Computed values

HSE06 ΔSCF on r2SCAN+rVV10 geometries predicts that a surface Hf atom (bonded to 6 O, and to C of the adsorbate; 1.6 Å below the adsorbate-free surface's top heavy atom) beside intact adsorbed RuCp2 on OH-terminated m-HfO2(-111) (terminal OH: 2.3 nm⁻², bridging OH: 2.3 nm⁻²) (at a coverage of 0.76/nm²) (remark: its lab check passed, but had no case like this; its calibration, in a metal, may not carry over; less sure, as electrons probably drifted into a level that the hole pulls down; less sure for a transition metal in a compound) has a BE(Hf 4f7/2) relative to E_vac of the surface prior to adsorption (single-line experimental calibration) of 21.59 eV.